Calculations on Sn2AsPS6 (space group R3) with HSE06 hybrid DFT (remark: doubtful: it includes the strain energy of another functional's geometry) yield a mixing enthalpy with respect to R-3 SnPS3 and R-3 SnAsS3 of 0.601 meV per atom.